Simulation summary

According to MACE-MPA-0 (machine-learned potential), RhCo3Ag3Pt (P-4m2, #115) has a c44 of 66.78 GPa and a Poisson's ratio from the Hill-averaged bulk and shear moduli of 0.372.
At the PET-OMat-S (machine-learned potential) level, Sc8Sn4TeSe3 (R-3m, #166) shows a c44 of 50.35 GPa, a Poisson's ratio from the Hill-averaged bulk and shear moduli of 0.321, a polycrystalline longitudinal sound velocity of 4.292 km/s, an aggregate shear-wave velocity VS of 2.205 km/s and a θD^el of 255.6 K.